Simulation summary

[DFT-r2SCAN] MnRuSiV (F-43m): crystal density = 8.16 g/cc, cohesive energy per atom = 5.26 eV per atom, total DOS at the Fermi energy = 0.159 per eV per atom